gas-phase ion-pair formation e⁻ + TaF5(SMe2) → TaF5⁻ + Me2S⁺ + e⁻ by PBE0-D3(BJ)//ωB97X-D3(BJ) (remark: not checked against measurements) → thermochemical threshold energy at 0 K 8.30 eV
electron-impact ion-pair formation from gas-phase CBr2I giving CBr2⁺ and I⁻ by CCSD(T)//ωB97X-D3(BJ) (remark: not checked against measurements) → thermochemical threshold energy at 0 K 7.54 eV
the gas-phase dissociative ionization e⁻ + LaHEt2 → LaHEt⁺ + C2H5 + 2 e⁻ by CCSD(T)//ωB97X-D3(BJ) (remark: not checked against measurements) → thermochemical threshold energy at 0 K 7.76 eV
the gas-phase dissociative electron attachment e⁻ + Ru(C2H4) → Ru⁻ + C2H4 by CCSD(T)//ωB97X-D3(BJ) (remark: not checked against measurements; an atom's spin-orbit lowering may be too small) → thermochemical threshold energy at 0 K 0.42 eV
gas-phase DEA reaction InClI2 + e⁻ → InClI⁻ + I by ωB97M-V//ωB97X-D3(BJ) (remark: not checked against measurements) → thermochemical threshold energy at 0 K -0.77 eV
the gas-phase ion-pair formation e⁻ + IrOCl4 → IrOCl3⁺ + Cl⁻ + e⁻ by r2SCAN-D4//ωB97X-D3(BJ) (remark: not checked against measurements) → thermochemical threshold energy at 0 K 7.75 eV
e + SnCl4(OH2) → Cl + SnCl3(OH2)+ + 2e (dissociative ionization, gas phase) by PBE0-D3(BJ)//ωB97X-D3(BJ) (remark: not checked against measurements) → thermochemical threshold energy at 0 K 10.79 eV
e + AlHF → H + AlF+ + 2e (dissociative ionization, gas phase) by PBE0-D3(BJ)//ωB97X-D3(BJ) (remark: not checked against measurements) → thermochemical threshold energy at 0 K 11.03 eV
the gas-phase dissociative electron attachment e⁻ + AlMe(iBu) → AlMe + iBu⁻ by PBE0-D3(BJ)//ωB97X-D3(BJ) (remark: not checked against measurements) → thermochemical threshold energy at 0 K 1.87 eV
the gas-phase dissociative ionization e⁻ + GaH3(NH3) → GaH3⁺ (as loosely held pieces) + NH3 + 2 e⁻ by CCSD(T)//ωB97X-D3(BJ) (remark: not checked against measurements) → thermochemical threshold energy at 0 K 11.12 eV
the gas-phase dissociative ionization e⁻ + [CuH]2 → CuH⁺ + CuH + 2 e⁻ by ωB97M-V//ωB97X-D3(BJ) (remark: not checked against measurements) → thermochemical threshold energy at 0 K 10.58 eV
gas-phase dissociative electron attachment e⁻ + SnMe(NH2) → SnMe + NH2⁻ by CCSD(T)//ωB97X-D3(BJ) (remark: not checked against measurements) → thermochemical threshold energy at 0 K 2.54 eV
e + As(O)H → H + AsO+ + 2e (dissociative ionization, gas phase) by B2GP-PLYP-D3(BJ)//ωB97X-D3(BJ) (remark: not checked against measurements) → thermochemical threshold energy at 0 K 10.64 eV
gas-phase dissociative ionization e⁻ + Si(NH2)(OMe)2 → Si(OMe)2 + NH2⁺ + 2 e⁻ by CCSD(T)//ωB97X-D3(BJ) (remark: not checked against measurements) → thermochemical threshold energy at 0 K 13.54 eV
gas-phase dissociative electron attachment e⁻ + Ge(CH2Ph)Cl3 → Ge(CH2Ph)Cl2⁻ + Cl by B2GP-PLYP-D3(BJ)//ωB97X-D3(BJ) (remark: not checked against measurements) → thermochemical threshold energy at 0 K 0.90 eV
gas-phase ion-pair formation e⁻ + SnCp(OH) → SnCp⁺ + OH⁻ + e⁻ by PBE0-D3(BJ)//ωB97X-D3(BJ) (remark: not checked against measurements) → thermochemical threshold energy at 0 K 7.46 eV
gas-phase ion-pair formation e⁻ + NHiPr → MeCH=NH⁺ + CH3⁻ + e⁻, parent molecule: isopropylaminyl radical by B2GP-PLYP-D3(BJ)//ωB97X-D3(BJ) (remark: not checked against measurements) → thermochemical threshold energy at 0 K 10.08 eV
IrCl⁻ + PF3 channel of dissociative attachment to IrCl(PF3) in the gas phase by CCSD(T)//ωB97X-D3(BJ) (remark: not checked against measurements; a ground state's spin is unsure) → thermochemical threshold energy at 0 K 0.44 eV
gas-phase EI fragmentation pathway Mo(CO)2(N2) + e⁻ → [Mo(CO)(N2)]⁺ + CO + 2e⁻ by r2SCAN-D4//ωB97X-D3(BJ) (remark: not checked against measurements) → thermochemical threshold energy at 0 K 9.24 eV
gas-phase dissociative ionization e⁻ + Si(tBu)Cl2 → SiCl2 + tBu⁺ + 2 e⁻ by ωB97M-V//ωB97X-D3(BJ) (remark: not checked against measurements; unsure, as CCSD(T) disagrees) → thermochemical threshold energy at 0 K 8.17 eV
gas-phase dissociative ionization e⁻ + IrCp(thf) → IrCp⁺ + THF + 2 e⁻, thf: tetrahydrofuran by PBE0-D3(BJ)//ωB97X-D3(BJ) (remark: not checked against measurements; a ground state's spin is unsure) → thermochemical threshold energy at 0 K 7.62 eV
the gas-phase dissociative ionization e⁻ + AgI → Ag + I⁺ + 2 e⁻ by r2SCAN-D4//ωB97X-D3(BJ) (remark: not checked against measurements; includes a large, rough spin-orbit shift) → thermochemical threshold energy at 0 K 12.81 eV
gas-phase dissociative ionization e⁻ + Mo(CO)5(PMe3) → Mo(CO)4(PMe3)⁺ + CO + 2 e⁻ by r2SCAN-D4//ωB97X-D3(BJ) (remark: not checked against measurements) → thermochemical threshold energy at 0 K 9.22 eV
electron-induced dipolar dissociation of gaseous SiCl3(OCH2CF3) into Cl⁻ and rearranged SiCl2(OCH2CF3)⁺ by PBE0-D3(BJ)//ωB97X-D3(BJ) (remark: not checked against measurements) → thermochemical threshold energy at 0 K 7.93 eV
the gas-phase dissociative ionization e⁻ + RhH(CO)3 → RhH(CO)2⁺ + CO + 2 e⁻ by r2SCAN-D4//ωB97X-D3(BJ) (remark: not checked against measurements) → thermochemical threshold energy at 0 K 9.94 eV
gas-phase dissociative attachment (e + Al(NCO)2 → NCO⁻ + Al(NCO)) by ωB97M-V//ωB97X-D3(BJ) (remark: not checked against measurements) → thermochemical threshold energy at 0 K -0.47 eV
the gas-phase dissociative electron attachment e⁻ + AlCl → Al + Cl⁻ by B2GP-PLYP-D3(BJ)//ωB97X-D3(BJ) (remark: not checked against measurements) → thermochemical threshold energy at 0 K 1.64 eV
PF + F⁺ + 2e⁻ channel in the electron ionization of gas-phase PF2 by B2GP-PLYP-D3(BJ)//ωB97X-D3(BJ) (remark: not checked against measurements) → thermochemical threshold energy at 0 K 22.42 eV
SbBr + Cl⁺ + 2e⁻ channel in the electron ionization of gas-phase SbClBr by ωB97M-V//ωB97X-D3(BJ) (remark: not checked against measurements) → thermochemical threshold energy at 0 K 16.18 eV
ion-pair dissociation of gaseous Zr(SH) into Zr⁺ and SH⁻ by electron impact by CCSD(T)//ωB97X-D3(BJ) (remark: not checked against measurements; a ground state's spin is unsure; an atom's spin-orbit lowering may be too small; the neutral has a lower form) → thermochemical threshold energy at 0 K 7.69 eV
gas-phase dissociative electron attachment e⁻ + ZnH(SiMe3) → Zn(SiMe3)⁻ + H by PBE0-D3(BJ)//ωB97X-D3(BJ) (remark: not checked against measurements) → thermochemical threshold energy at 0 K 2.26 eV
the gas-phase dissociative electron attachment e⁻ + Te(OMe) → Te⁻ + OCH3 by ωB97M-V//ωB97X-D3(BJ) (remark: not checked against measurements) → thermochemical threshold energy at 0 K 0.17 eV